Computed values

A zinc-on-cobalt substitution in trigonal CoAl$_2$ in P$\bar{3}$m1 (12.5% Zn substitution) was studied in GGA-PBE, where its density of states within about 0.4 eV of the Fermi level equals 0.701 states/eV per atom, its spin polarisation near the Fermi level equals -40.41 %, its net spin moment of the cell equals 9.22 μB and its largest spin moment on one atom equals 1.495 μB.

A neutral lanthanum vacancy in hexagonal LaRh$_3$B$_2$ in P6/mmm (36-atom simulation cell) was studied in SCAN, where its density of states within about 0.4 eV of the Fermi level equals 0.397 states/eV per atom.